Compound, Symmetry, Case, Functional, Remark, Result
tetragonal Sr₂Ir₂AlSi, "P4mm, #99", -4.5% biaxial strain in the (001) plane, r2SCAN, without LO-TO splitting, highest Γ-point phonon frequency 400 cm^-1
monoclinic Cd₂ScPd₂, "C2/m, #12", -, HSE12, -, cell volume per atom 18.0 Å³ per atom